First-principles data

TiRu5Si4 (P4/mmm) by PET-MAD-S 1.6 (machine-learned potential) → enthalpy of formation -0.71 eV/atom
Mg3MoN4 (C2/m) by SevenNet-l3i5+D3(BJ) (machine-learned potential) → enthalpy of formation -0.89 eV/atom
AuV (P21/m) by PET-OMat-S (machine-learned potential) → enthalpy of formation -0.01 eV/atom
B3Si (Imma) by GAM (remark: doubtful: it includes the strain energy of another functional's geometry) → enthalpy of formation -0.03 eV/atom
Na9TaTe12V2 (P3m1) by HSE → enthalpy of formation -0.69 eV/atom
Mg4PdAu2 (R-3m) by GGA-PBEsol → enthalpy of formation -0.58 eV/atom
As3Fr8Pd4Sb (Imm2) by PET-MAD-S 1.6 (machine-learned potential) → enthalpy of formation -0.43 eV/atom
Fe2NiTe2 (Ibam) by BEEF-vdW (remark: doubtful: it includes the strain energy of another functional's geometry) → enthalpy of formation -0.03 eV/atom
Hg3Zn3SeS3Te2 (Cm) by vdW-DF-C09 (remark: doubtful: it includes the strain energy of another functional's geometry) → enthalpy of formation -0.39 eV/atom
CaMgSbI (R-3m), sheet, 1 layer by rMS-RPBEl (remark: doubtful: it includes the strain energy of another functional's geometry) → enthalpy of formation -1.07 eV/atom
BrCl3Mo (Immm) by optB86b-vdW (remark: doubtful: it includes the strain energy of another functional's geometry) → enthalpy of formation -1.04 eV/atom
CdLaMg5Y (P4/mmm) by GGA-PBEsol → enthalpy of formation -0.13 eV/atom
Ba2PSbSn (P21/m) by PET-OMAD-S (machine-learned potential) → enthalpy of formation -0.80 eV/atom
As2Li3Y (P-3m1) by GGA-PBEsol → enthalpy of formation -1.02 eV/atom
HfSe5 (Cmcm), two-dimensional (2D) nanosheet, 1L by rev-vdW-DF2 → enthalpy of formation -0.61 eV/atom
Pd5Ti2 (C2/c) by GGA-PBEsol → enthalpy of formation -0.58 eV/atom
TaWMo2P4 (P3m1) by r2SCAN+SOC (remark: doubtful: it includes the strain energy of another functional's geometry) → enthalpy of formation -0.69 eV/atom
Ge4SSeSn4Te6 (Cm) by r2SCAN+rVV10 → enthalpy of formation -0.19 eV/atom
ZnCd3STe3 (R3m) by GGA-PBEsol → enthalpy of formation -0.41 eV/atom
Al2Ba3Ge2 (Immm) by HSE (remark: doubtful: it includes the strain energy of another functional's geometry) → enthalpy of formation -0.55 eV/atom
In2NTi6 (Fm-3m) by HSE (remark: doubtful: it includes the strain energy of another functional's geometry) → enthalpy of formation -0.56 eV/atom
SSe3SnTi (Pm), two-dimensional (2D) nanosheet, 1L by r2SCAN+D3(BJ) → enthalpy of formation -0.78 eV/atom
Hg7Mg2S6Se4Zn (C2) by r²SCAN → enthalpy of formation -0.52 eV/atom
cadmium metastannate (R3c) by GGA-PBEsol → enthalpy of formation -1.48 eV/atom